Computed values

crystal  space group  system  theory  remark  result
In1 P1  F-43m  Mg substituting for In at the P core of a 90° Shockley partial, Burgers vector 1/6⟨112⟩, line along ⟨110⟩, glide plane (111), core structure: glide set, with the double-period reconstruction, one defect per 16.7 Å of line  dielectric-dependent r²SCAN hybrid on r²SCAN geometries  the same calculation in r2SCAN missed its lab check in Si; includes the potential of a charged line, which depends on the cell  defect–dislocation binding energy for q = -1, positive for attraction 0.60 eV
Al1 As1  F-43m  silicon on the aluminum sublattice at the Al-core 30° Shockley partial dislocation, Burgers vector 1/6⟨112⟩, line along ⟨110⟩, glide plane (111), core structure: glide set, with its core atoms paired along the line, one defect per 16.1 Å of line  r2SCAN  this method missed its lab check in Si; includes the potential of a charged line, which depends on the cell  binding energy to the dislocation (positive = attractive) at a Fermi level 0.69 eV above the VBM 1.10 eV; binding energy to the dislocation (positive = attractive) at a Fermi level 1.4 eV above the VBM 1.10 eV
Cd1 Te1  F-43m  Na substituting for Cd at the Te core of a 30° Shockley partial, Burgers vector 1/6⟨112⟩, line along ⟨110⟩, glide plane (111), lowest core structure found, one defect per 18.5 Å of line  HSE06 on r²SCAN geometries  the same calculation in r2SCAN missed its lab check in Si; the core shifts or is rebuilt, so it depends on the defects' spacing; includes the potential of a charged line, which depends on the cell  E_bind to the dislocation, positive when bound, EF at 57% of Eg from the valence band maximum, q_core = +1 and q_bulk = -1 0.59 eV; defect–dislocation binding energy for q = -1, positive for attraction 0.03 eV
C1 Si1  P63mc  O dopant on the C sublattice at the Si core of the 90° Shockley partial on the basal plane, 4H polytype, Burgers vector 1/3⟨1-100⟩, line along ⟨11-20⟩, glide plane (0001), core structure: glide set, with the single-period reconstruction, one defect per 12.3 Å of line  r2SCAN  this method missed its lab check in Si; the clean core has a lower form, which was corrected for  binding energy to the dislocation (positive = attractive) at a Fermi level 0.51 eV above the VBM 0.72 eV; binding energy to the dislocation (positive = attractive) at a Fermi level 2.07 eV above the VBM 2.30 eV
Si  Fd-3m  Si-site Re impurity at the 90-degree Shockley partial dislocation, Burgers vector 1/6⟨112⟩, line along ⟨110⟩, glide plane (111), core structure: glide set, with the single-period reconstruction, one defect per 15.4 Å of line  dielectric-dependent r²SCAN hybrid on r²SCAN geometries  the same calculation in r2SCAN missed its lab check  defect–dislocation binding energy for q = -1, positive for attraction 1.15 eV
Al1 Sb1  F-43m  H interstitial at the Al-core 30° Shockley partial dislocation, Burgers vector 1/6⟨112⟩, line along ⟨110⟩, glide plane (111), core structure: glide set, with its core atoms paired along the line, one defect per 17.5 Å of line  HSE06 on r²SCAN geometries  the same calculation in r2SCAN missed its lab check in Si; includes the potential of a charged line, which depends on the cell  binding energy to the dislocation (positive = attractive) at a Fermi level 0.28 eV above the VBM 1.76 eV; binding energy to the dislocation (positive = attractive) at a Fermi level 1.35 eV above the VBM 0.43 eV
Pt  Fm-3m  substitutional Rh on the Pt site at the 1/2⟨110⟩ 60° dislocation, Burgers vector 1/2⟨110⟩, line along ⟨110⟩, glide plane (111), one defect per 8.3 Å of line  PBEsol  the same calculation in r2SCAN missed its lab check in other metals; only the best place tried, as it's hardly bound or is repelled  dislocation binding energy Eb (Eb > 0 means attraction) 0.02 eV
As1 Ga1  F-43m  nickel replacing gallium at the arsenic core of the Lomer edge dislocation, Burgers vector 1/2⟨110⟩, line along ⟨110⟩, glide plane (001), core structure: 5/7 ring, one defect per 16.0 Å of line  r2SCAN  this method missed its lab check in Si; may be much too strong, as the cell's other dislocations add to the shear; includes the potential of a charged line, which depends on the cell; the crystal between the cell's cores is strongly sheared  binding energy to the dislocation (positive = attractive) at a Fermi level 0.24 eV above the VBM 0.72 eV; binding energy to the dislocation (positive = attractive) at a Fermi level 0.37 eV above the VBM 0.77 eV
O1 Zn1  P63mc  Na replacing Zn at an edge-type threading dislocation with an a-type Burgers vector, Burgers vector 1/3⟨11-20⟩, line along [0001], glide plane (1-100), core structure: 8 ring, one defect per 10.4 Å of line  r2SCAN  this method missed its lab check in Si  binding energy to the dislocation (positive = attractive) at a Fermi level 0.18 eV above the VBM 1.06 eV; binding energy to the dislocation (positive = attractive) at a Fermi level 1.19 eV above the VBM 0.90 eV
Nb  Im-3m  Nb-site Cr impurity at the screw dislocation (b = 1/2⟨111⟩), Burgers vector 1/2⟨111⟩, line along ⟨111⟩, one defect per 8.5 Å of line  PBEsol  the same calculation in r2SCAN missed its lab check in other metals; only the best place tried, as it's hardly bound or is repelled  dislocation binding energy Eb (Eb > 0 means attraction) 0.02 eV
B1 N1  F-43m  Si substituting for B at an undissociated screw dislocation, Burgers vector 1/2⟨110⟩, line along ⟨110⟩, lowest core structure found, one defect per 10.2 Å of line  r2SCAN  this method missed its lab check in Si  binding energy to the dislocation (positive = attractive) at a Fermi level 1.66 eV above the VBM 1.00 eV; binding energy to the dislocation (positive = attractive) at a Fermi level 3.68 eV above the VBM 2.31 eV
Ga1 P1  F-43m  Ni in an interstitial site at the P core of the perfect 60° dislocation, Burgers vector 1/2⟨110⟩, line along ⟨110⟩, glide plane (111), core structure: glide set, with a 5/7 ring and a single period, one defect per 15.4 Å of line  dielectric-dependent r²SCAN hybrid on r²SCAN geometries  the same calculation in r2SCAN missed its lab check in Si  defect–dislocation binding energy for q = 0, positive for attraction 1.39 eV